Calculated properties

Ti₂Cu₃Ga (space group Cmmm)
functional: HSE06 hybrid DFT
calculated band gap E_g: 0.0 eV

RbZnAuTe₂ (space group Cmme), +2.4% biaxial strain in the (010) plane
functional: GLLB-SC
calculated band gap E_g: 2.2 eV

Sr₂Fe₂BiPN (space group Cm)
functional: PET-OMat-S (machine-learned potential)
lowest Γ-point phonon frequency excluding acoustic modes (imaginary reported as negative): 73.19 cm-1

Au₄Si₂TeSe₅ (space group Cm), on the lattice of Ag4Si2TeSe5
functional: HSE06 hybrid DFT
calculated smallest direct gap: 0.358 eV

RbNbI₅Cl (space group P1)
functional: M05-2X
calculated smallest direct gap: 3.824 eV

LiUFe₄P₄ (space group Cmmm)
functional: TASK
DOS near E_F (about ±0.2 eV): 0.610 states/eV per atom

titanium nitride bromide (space group R3̄m), +1.5% biaxial strain in the (0001) plane
functional: rev-vdW-DF2
orientationally averaged effective hole mass (harmonic average): 1.304 m₀
strain-induced change in total energy: 4.657 meV per atom
average in-plane stress (tensile positive): 3.061 GPa

Sc2CrCo3 (space group R-3m)
functional: DFT (PBEsol)
formation energy: -0.3 eV per atom